Computed values

Within r2SCAN with HSE06 band edges, a phosphorus substitutional on niobium in ζ-Nb2O5 (remark: the carriers may be the host's own; a charge may not be stable; the host's gap is unsure; the carriers probably lie mostly on the host's atoms) is found to have a transition level above valence band (+4/+2) of 1.19 eV and a transition level below conduction band (+4/+2) of 2.88 eV.
Interstitial hydrogen diffusion in Pd (Fm-3m) (over-barrier hopping only, P_H2 = 1 bar, extrapolated from the dilute limit, compound precipitation ignored) was studied in r2SCAN+rVV10 + harmonic transition-state theory on rescaled r2SCAN geometries and vibrations (remark: the same calculation in r2SCAN missed its lab check on activation energies; run without spin, though r2SCAN would give the crystal moments; beyond the dilute limit, so only a formal value), where its log10 of the permeability in atoms/(m s) (100 °C) equals 19.1, its log10 of the permeability in atoms/(m s) (400 °C) equals 19.3 and its log10 of the permeability in atoms/(m s) (800 °C) equals 19.4.
Within r2SCAN meta-GGA, a boron substitutional adjacent to the vacancy in Si (charge -1, C3v symmetry, local vibrational mode: the only one, 2-fold degenerate) (remark: the ground state's spin is unsure) is found to have a share of the mode's kinetic energy (on the defect's B) of 0.78, a share of the mode's kinetic energy (on a Si 2.03 Å from the defect's B, the highest in share of 3 such) of 0.07, a share of the mode's kinetic energy (on a Si 2.03 Å from the defect's B, the 2nd highest in share of 3 such) of 0.07 and a share of the mode's kinetic energy (on a Si 2.03 Å from the defect's B, the 3rd highest in share of 3 such) of 0.07.
Within rev-vdW-DF2, the reaction Ir(acac)(CO)2(g) → Ir(s) + C2H4(g) + 1/2 C2H2(g) + 4 CO(g) + H2(g) (acac: acetylacetonate) (remark: this method missed its lab check, putting depositions too far uphill) is found to have an electronic reaction energy of 5.88 eV, a reaction free energy with each gas at 1 bar (200 °C) of 1.38 eV, a reaction free energy with each gas at 1 bar (300 °C) of 0.57 eV and a reaction free energy with each gas at 1 bar (400 °C) of -0.24 eV.
Within r2SCAN-D4/SMD//B3LYP-D4 with no outer waters, the ligand-exchange reaction [Cu(H2O)4]⁺ + C2H7NO → [Cu(C2H7NO)(H2O)2]⁺ + 2 H2O in aqueous solution (ligand, in any protonation state: ethanolamine) (remark: the same calculation in ωB97M-V/SMD missed its lab check; the method's mean absolute error on like measurements is 8.8 log units) is found to have a log10 of the binding constant at 25 °C of 8.5.
the gas-phase reaction GeMe3(O2CH) → GeHMe3 + CO2 was studied in transition-state theory on ωB97M-V//PBE0-D3(BJ) (remark: not checked against measurements), where its log10 of the high-pressure rate constant in s⁻¹ (200 °C) equals -9.5, its log10 of the high-pressure rate constant in s⁻¹ (300 °C) equals -5.5 and its log10 of the high-pressure rate constant in s⁻¹ (400 °C) equals -2.7.
Within HSE06 hybrid DFT, A15 Mo3Si (Pm-3n) (remark: not checked against measurements) is found to have a product ρλ of resistivity and mean free path (constant mean free path) of 9.63 ×10⁻¹⁶ Ω m².
the reaction SiH3-OH + HF + H3O⁺ (Si–O cleavage, aq) (3 more waters included explicitly, 1 mol dm⁻³ etchant with its components already associated, proceeds associatively) was studied in LC-ωPBE-D3(BJ)/SMD//B3LYP-D4 (remark: this method missed its lab check), where its Gibbs energy barrier at 25 °C (largest rise from the reactants or any minimum reached first) equals 45.9 kJ/mol and its log10 of the Eyring rate per bond in s⁻¹ (25 °C, 1 mol/L of preassociated etchant) equals 4.7.